Simulation summary

Calculations on Rh₃Ge₂ [P-3m1] with r2SCAN yield a mean Rh Bader volume of 16.8 Å³ and a mean Ge Bader volume of 12.3 Å³.
With r2SCAN, we obtain for GdNiIn [P-62m] a mean Gd Bader volume of 18.3 Å³, a mean Ni Bader volume of 19.6 Å³ and a mean In Bader volume of 23.3 Å³.
Calculations on In₂SnS₄ [Pnma] with r2SCAN yield a mean In Bader volume of 16.4 Å³, a mean Sn Bader volume of 23.4 Å³ and a mean S Bader volume of 26.7 Å³.
With r2SCAN, we obtain for DyCr₂Si₂ [I4/mmm] a mean Dy Bader volume of 16.4 Å³, a mean Cr Bader volume of 13.4 Å³ and a mean Si Bader volume of 20.6 Å³.
With r2SCAN, we obtain for FeNi3Rh [Cmcm] a mean Fe Bader volume of 10.2 Å³, a mean Ni Bader volume of 11.1 Å³ and a mean Rh Bader volume of 14.9 Å³.
Calculations on Mn₂CuAu₉ [P4/mmm] with r2SCAN yield a mean Mn Bader volume of 11.1 Å³, a mean Cu Bader volume of 11.7 Å³ and a mean Au Bader volume of 18.6 Å³.
Calculations on Hf₅Zr₂N₂ [C2/m] with r2SCAN yield a mean Hf Bader volume of 19.9 Å³, a mean Zr Bader volume of 19.7 Å³ and a mean N Bader volume of 12.1 Å³.
With r2SCAN, we obtain for Zr₂Ni₂Rh [P4/mbm] a mean Zr Bader volume of 13.2 Å³, a mean Ni Bader volume of 15.2 Å³ and a mean Rh Bader volume of 21.1 Å³.
With r2SCAN, we obtain for Ti₃RuPd₂ [P4/mmm] a mean Ti Bader volume of 10.2 Å³, a mean Ru Bader volume of 19.8 Å³ and a mean Pd Bader volume of 20.9 Å³.
With r2SCAN, we obtain for CAS2 (CaAl₂Si₂O₈) [P-1] a mean Ca Bader volume of 13.1 Å³, a mean Al Bader volume of 3.5 Å³, a mean Si Bader volume of 2.7 Å³ and a mean O Bader volume of 18.1 Å³.
With r2SCAN, we obtain for YNiZn2 [Cmcm] a mean Y Bader volume of 15.6 Å³, a mean Ni Bader volume of 16.4 Å³ and a mean Zn Bader volume of 17.5 Å³.
With r2SCAN+rVV10, we obtain for HfTa2Se4S2 [Pm] a mean Hf Bader volume of 12.4 Å³, a mean Ta Bader volume of 14.0 Å³, a mean Se Bader volume of 27.1 Å³ and a mean S Bader volume of 26.2 Å³.
Calculations on InTa3Se6 [P63/mcm] with r2SCAN+rVV10 yield a mean In Bader volume of 30.2 Å³, a mean Ta Bader volume of 14.2 Å³ and a mean Se Bader volume of 28.3 Å³.
Calculations on Rb2KAlCl6 [Fm-3m] with r2SCAN+rVV10 yield a mean Rb Bader volume of 30.7 Å³, a mean K Bader volume of 18.2 Å³, a mean Al Bader volume of 4.1 Å³ and a mean Cl Bader volume of 33.2 Å³.
Calculations on YRuAl [Pnma] with r2SCAN yield a mean Y Bader volume of 15.1 Å³, a mean Ru Bader volume of 30.8 Å³ and a mean Al Bader volume of 10.7 Å³.
Calculations on Ca₂ZnGa [Amm2] with r2SCAN yield a mean Ca Bader volume of 16.4 Å³, a mean Zn Bader volume of 33.7 Å³ and a mean Ga Bader volume of 36.5 Å³.
With r2SCAN, we obtain for MnSi₄P₄ [P1] a mean Mn Bader volume of 11.6 Å³, a mean Si Bader volume of 11.2 Å³ and a mean P Bader volume of 22.7 Å³.
Calculations on TlIF [P21/c] with r2SCAN+rVV10 yield a mean Tl Bader volume of 30.0 Å³, a mean I Bader volume of 38.9 Å³ and a mean F Bader volume of 15.0 Å³.
Calculations on Sc₃Mg₂In [P-3m1] with r2SCAN yield a mean Sc Bader volume of 16.0 Å³, a mean Mg Bader volume of 19.4 Å³ and a mean In Bader volume of 44.9 Å³.
With r2SCAN+U, we obtain for triuranium octoxide (U₃O₈) [Ama2] a mean U Bader volume of 14.9 Å³ and a mean O Bader volume of 15.4 Å³.
With r2SCAN, we obtain for Sc₃ZrCu₄ [P4/mmm] a mean Sc Bader volume of 11.6 Å³, a mean Zr Bader volume of 16.0 Å³ and a mean Cu Bader volume of 21.4 Å³.
With r2SCAN, we obtain for Sc₃TaMn₈ [P1] a mean Sc Bader volume of 11.5 Å³, a mean Ta Bader volume of 20.0 Å³ and a mean Mn Bader volume of 17.0 Å³.
With r2SCAN, we obtain for BaZnBe₂(BO₃)₂F₂ [P-3] a mean Ba Bader volume of 21.9 Å³, a mean Zn Bader volume of 8.7 Å³, a mean Be Bader volume of 1.4 Å³, a mean B Bader volume of 1.5 Å³, a mean O Bader volume of 13.2 Å³ and a mean F Bader volume of 12.6 Å³.
With r2SCAN+rVV10, we obtain for C₁₃H₁₂BrF₃O₂ [P2₁] a mean C Bader volume of 9.3 Å³, a mean H Bader volume of 6.1 Å³, a mean O Bader volume of 16.8 Å³, a mean Br Bader volume of 34.3 Å³ and a mean F Bader volume of 15.7 Å³.
Calculations on NbV₃Ga₂ [C2/m] with r2SCAN yield a mean Nb Bader volume of 16.4 Å³, a mean V Bader volume of 12.4 Å³ and a mean Ga Bader volume of 16.9 Å³.
Calculations on VNiPt4 [C2/m] with r2SCAN yield a mean V Bader volume of 9.0 Å³, a mean Ni Bader volume of 10.3 Å³ and a mean Pt Bader volume of 16.5 Å³.
With r2SCAN, we obtain for KSr₃PtO₆ [R-3c] a mean K Bader volume of 16.9 Å³, a mean Sr Bader volume of 16.7 Å³, a mean Pt Bader volume of 11.7 Å³ and a mean O Bader volume of 14.1 Å³.
With r2SCAN, we obtain for Ag₂CuSiSe₄ [I-4] a mean Ag Bader volume of 22.7 Å³, a mean Cu Bader volume of 14.9 Å³, a mean Si Bader volume of 9.2 Å³ and a mean Se Bader volume of 29.4 Å³.
Calculations on Y₃PdAl₅ [P-62m] with r2SCAN yield a mean Y Bader volume of 16.5 Å³, a mean Pd Bader volume of 29.9 Å³ and a mean Al Bader volume of 21.2 Å³.
Calculations on Ir₄Si₅ [P2₁/m] with r2SCAN yield a mean Ir Bader volume of 20.8 Å³ and a mean Si Bader volume of 9.4 Å³.
With r2SCAN, we obtain for AgInGa₂ [C2/m] a mean Ag Bader volume of 19.7 Å³, a mean In Bader volume of 23.4 Å³ and a mean Ga Bader volume of 19.0 Å³.
Calculations on AgAu₂Bi [P4/mmm] with r2SCAN yield a mean Ag Bader volume of 17.5 Å³, a mean Au Bader volume of 21.3 Å³ and a mean Bi Bader volume of 21.5 Å³.